{"compound": "BaSr3Pt2I2", "space_group": "Pm", "method": "OFR2", "remark": "doubtful: it includes the strain energy of another functional's geometry", "alloy formation enthalpy from the P21/m parent compounds Sr2PtI and Ba2PtI [meV/atom]": 15.96}